Computed values

1. RuCp2 adsorbed on amorphous SiO2 with 4.1 OH per nm², coverage 0.69 per nm², intact: r2SCAN+rVV10 (remark: one small patch, and a learned potential made the glass; the surface is metastable, as it has a lower form) net Bader charge on the adsorbate 0.11 e, vacuum level shift on adsorption -0.31 eV